With PET-OMat-S (machine-learned potential), we obtain for Gd4GeAsSe2 [P2/m, monoclinic] an E_f of -1.60 eV per atom.